DFT results

Task: estimate the r2SCAN result for InCuO$_{2}$ (R3m).
Answer: density of states within about 0.2 eV of the Fermi energy 0.352 states/eV per atom and mean Fermi speed 1.858 10⁵ m/s

Task: estimate the PBE result for the Sn$_{4}$Cu$_{3}$Au(10$\bar{1}$0) surface (P$\bar{3}$m1) (7.2 Å thick).
Answer: density of states within about 0.2 eV of the Fermi energy 0.518 states/eV per atom

Q: What does optB88-vdW give for the Cd$_{3}$SSe$_{2}$(10$\bar{1}$0) surface (P$\bar{3}$m1) (10.2 Å thick)?
A: The density of states within about 0.2 eV of the Fermi energy is 0.071 states/eV per atom.

Q: What does PBEsol give for Ge$_{2}$P$_{2}$Te (P$\bar{3}$m1)?
A: The density of states within about 0.2 eV of the Fermi energy is 0.410 states/eV per atom.